DFT results

Task: estimate the HSE result for an aluminum-on-hafnium substitution adjacent to a silicon-on-hafnium substitution in HfZrO4 (HZO) (Pc, monoclinic) (polar orthorhombic phase, Hf and Zr in alternate (001) planes, charge 0, spin 1/2, about C1 symmetry, nucleus: Zr with 7 O at 2.05 to 2.32 Å, 3.44 Å from the atom with the most spin) (remark: a lower, rearranged state exists; the isotropic part is numerically unsure by about 3 MHz; the isotropic part lacks core polarization).
Answer: isotropic hyperfine parameter a for zirconium-91 3.60 MHz

Q: What does GGA-PBEsol give for Ti-substituted Hf0.5Zr0.5O2 with the tetragonal P42/nmc structure and an Ti cation fraction of 12.5% (on a (111) polar-phase template at -2% epitaxial strain, in its own energetically favored orientation, one Hf14Zr14Ti4O64 quasirandom configuration) (remark: not checked against measurements; the tetragonal cell is distorted, and is tetragonal only on average)?
A: The shortest axis of the pseudocubic unit cell is 5.027 Å, the middle pseudocubic lattice parameter is 5.030 Å and the pseudocubic long-axis length is 5.219 Å.

Task: estimate the LAK on r2SCAN geometries result for an O atom (bonded to 2 In and 1 Ga; 3.29 Å from the defect) at interstitial H (charge -1; as H on metal; nearest metals Zn at 1.6 Å, In at 2.0 Å, In at 2.7 Å, Ga at 3.1 Å and In at 3.4 Å) in amorphous multicomponent oxide with In, Ga and Zn cations in a mole ratio of 3:1:1 (remark: such values missed their lab check; a learned potential made the glass; usually not the lowest form at this charge).
Answer: NQCC C_Q for ¹⁷O 5.15 MHz

Task: estimate the ωB97M-V/SMD//B3LYP-D4 with 12 explicit outer waters result for the aqueous equilibrium [Ce(C2H4O2)(OH)(H2O)7]³⁺ ⇌ [Ce(C2H3O2)(OH)(H2O)5]²⁺ + 2 H2O + H⁺ (ligand, in any protonation state: acetate) (remark: this method missed its lab check; the method's mean absolute error on like measurements is 1.6 log units).
Answer: acid dissociation constant (pKa) at 25 °C -0.1 and ΔrG° at 25 °C -0.8 kJ/mol